Task: estimate the PBEsol result for the (001) face of InRhO₃ perovskite (d_slab = 7.9 Å).
Answer: calculated band gap 0.3 eV

Q: What does PBEsol+DMFT give for the (100) face of Rb₂NiCl₅ (I4mm, tetragonal) (d_slab = 7.0 Å)?
A: The calculated band gap is 0.5 eV.

Task: estimate the HSE06 result for TiW₂ (I4/mmm, tetragonal).
Answer: calculated band gap 0.0 eV

Q: What does WC give for the (100) face of Ta₈Ag (I4/mmm, tetragonal) (d_slab = 9.6 Å)?
A: The calculated band gap is 0.0 eV.